Calculated properties

According to r²SCAN+rVV10, K2Y2SnS6 (space group C2/m) has a field gradient Vzz (Sn) of -3.42 ×10²¹ V/m² and a field gradient's asymmetry (Sn) of 0.28.

At the r²SCAN level, tetragonal BaMg2ZnGe (space group #107) shows a field gradient Vzz (Ba) of 8.25 ×10²¹ V/m², a field gradient's asymmetry (Ba) of 0.00, a quadrupole coupling size (Ba) of 47.1 MHz, a highest NQR line (Ba) of 23.5 MHz, a field gradient Vzz (Mg) of 0.90 ×10²¹ V/m² and a field gradient's asymmetry (Mg) of 0.32.

At the r²SCAN level, ZnH4C4O4 (space group C2/c) shows a field gradient Vzz (Zn) of 1.38 ×10²¹ V/m², a field gradient's asymmetry (Zn) of 0.75, a quadrupole coupling size (Zn) of 4.08 MHz and a highest NQR line (Zn) of 1.13 MHz.

At the r²SCAN level, monoclinic Ge2P2S6 (space group #14) shows a field gradient Vzz (Ge) of -8.75 ×10²¹ V/m², a field gradient's asymmetry (Ge) of 0.56, a quadrupole coupling size (Ge) of 41.5 MHz, a highest NQR line (Ge) of 6.73 MHz, a field gradient Vzz (P) of -0.48 ×10²¹ V/m² and a field gradient's asymmetry (P) of 0.92.

At the r²SCAN+rVV10 level, triclinic TaSbF10 (space group #2) shows a field gradient Vzz (Ta) of -33.5 ×10²¹ V/m², a field gradient's asymmetry (Ta) of 0.41, a quadrupole coupling size (Ta) of 2565 MHz, a highest NQR line (Ta) of 540 MHz, a field gradient Vzz (Sb) of -10.6 ×10²¹ V/m² and a field gradient's asymmetry (Sb) of 0.75.

According to r²SCAN, monoclinic Bi2TiO5 (space group #15) has a field gradient Vzz (Ti) of -2.04 ×10²¹ V/m², a field gradient's asymmetry (Ti) of 0.48, a quadrupole coupling size (Ti) of 12.2 MHz and a highest NQR line (Ti) of 2.55 MHz.

At the r²SCAN+U+rVV10 level, tetragonal Ag2FeI4 (space group #121) shows a field gradient Vzz (Ag) of -1.28 ×10²¹ V/m², a field gradient's asymmetry (Ag) of 0.00, a field gradient Vzz (Fe) of 20.5 ×10²¹ V/m², a field gradient's asymmetry (Fe) of 0.00, a field gradient Vzz (I) of -17.5 ×10²¹ V/m² and a field gradient's asymmetry (I) of 0.71.

At the r²SCAN level, monoclinic Fe3Ni (space group #10) shows a field gradient Vzz (Ni) of -1.02 ×10²¹ V/m², a field gradient's asymmetry (Ni) of 0.99, a quadrupole coupling size (Ni) of 4.00 MHz and a highest NQR line (Ni) of 2.31 MHz.